Computed values

We ran r²SCAN+rVV10 on V5Mo4Rh (101) (P4/mmm, No. 123) (11.9 Å thick film) and found that its theoretical E_gap is 0.00 eV.